Calculated properties

* YCu<sub>2</sub>As<sub>2</sub> (space group P-3m1, #164), (11-20) slab, 8.1 Å thick film: N12 workfunction 4.04 eV
* MgNiIn (space group Pnma, #62), (100) slab, 4.3 Å thick film: r²SCAN workfunction 3.58 eV
* TaPt<sub>4</sub> (space group I4/m, #87), (100) slab, 12.5 Å thick film: r²SCAN workfunction 5.10 eV
* TaAs<sub>2</sub> (space group C2/m, #12), (010) slab, 10.1 Å thick film: r²SCAN workfunction 4.64 eV
* Pd8Al2Sb (space group C2/m), (100) surface, 6.6 Å film: optB88-vdW workfunction 4.61 eV
* Ir<sub>8</sub>Rh (space group I4/mmm, #139), (100) slab, 16.2 Å thick film: HSE06 workfunction 4.80 eV
* Ta<sub>3</sub>Ag<sub>2</sub>, thin film exposing the (110) face, around 7 angstroms thick, outermost silver swapped out for gold: HSE06 workfunction 4.76 eV
* VW<sub>8</sub>Mo<sub>4</sub> (space group R-3m, #166), (10-11) slab, 11.4 Å thick film: optPBE-vdW workfunction 4.28 eV
* TiRuRhZn, thin film exposing the (110) face, around 9 angstroms thick, outermost rhodium swapped out for silver: PBEsol workfunction 4.78 eV
* TiPd<sub>3</sub> (space group I4/mmm, #139), (100) slab, 5.8 Å thick film: LDA workfunction 4.62 eV
* DyS, thin film exposing the (110) face, slab thickness of about 8 Å: PBEsol (remark: not the ground state) workfunction 2.64 eV
* L21 CeCu2In(110) slab, 4.7 Å thick layer: LDA+SOC workfunction 3.16 eV
* Pt<sub>7</sub>Ag<sub>6</sub> (space group R-3m, #166), (10-11) slab, 13.5 Å thick film: LDA workfunction 4.99 eV
* Nb5Mo4 (space group I4/mmm), (110) surface, 13.6 Å film: PBEsol workfunction 4.56 eV
* Sc<sub>2</sub>In<sub>2</sub>S (space group R-3m, #166), (11-20) slab, 3.5 Å thick film: LDA workfunction 3.96 eV
* AgCuF<sub>6</sub> (space group R-3, #148), (11-20) slab, 13.1 Å thick film: PBEsol workfunction 8.75 eV